We ran HSE06 on an unsaturated bond on a Ge atom bonded to three other Ge atoms, close to the interface of GeO2 on Ge(111) (Fermi level at the VBM of Ge, H2 molecules as reference, 0.8 Å into Ge from interface 2) (remark: one site in one model; not checked against measurements) and found that its formation energy from the H-passivated site (charge +1) is 1.03 eV, its formation energy from the H-passivated site (charge 0) is 0.83 eV and its formation energy from the H-passivated site (charge -1) is 0.99 eV.

We ran HISS on a N3≡Si• dangling bond near the Si3N4/GaN(1-100) interface (5.0 Å into the amorphous Si3N4 from interface 2, Fermi level at the VBM of GaN, against H2 molecules) (remark: one site in one model; not checked against measurements) and found that its formation energy from the H-passivated site (charge +1) is -2.26 eV, its formation energy from the H-passivated site (charge 0) is 1.61 eV and its formation energy from the H-passivated site (charge -1) is 5.43 eV.

We ran HSE06 on a near-interface Si dangling bond (two O and one Ge back-bonds) at SiO2/Ge(001) (a-SiO2, 1.1 Å from interface 2, E_F at Ge VBM, chemical potential from the H2 molecule) (remark: one site in one model; a nearby site is lower; a lower state of another sort isn't counted; not checked against measurements) and found that its formation energy from the H-passivated site (charge 0) is 1.50 eV.